| Crystal | Symmetry | System | Method | Mean atomic volume [Å3/atom] |
|---|---|---|---|---|
| GaLa3O | Pm-3m, no. 221 | - | hybrid DFT (HSE06) | 25 |
| calcium dioxide | C2/c, no. 15 | under uniaxial strain of +2% in the [010] direction | WC | 12 |
| AuCuInGaTe4 | I-4 | - | PET-OMat-S (machine-learned potential) | 31 |
| Ga2NiCuCa | I-4m2, no. 119 | - | DFT (r2SCAN) | 17 |